DFT results

(0001) face of beta-Si₃N₄ carrying 6.0 NH₂ sites and 6.0 NH sites per nm², band of the wag of NH2 bonded to Hf and Si (one mode per cell) at the reacting site after the step N-H* + Hf(NMe2)4 → N-Hf(NMe2)3* + HNMe2, simulation cell of 1.5 nm²
functional: r2SCAN+rVV10
remark: such values missed their lab check in r2SCAN+rVV10; the product may have lower forms
harmonic wavenumber with D in place of H: 677 cm-1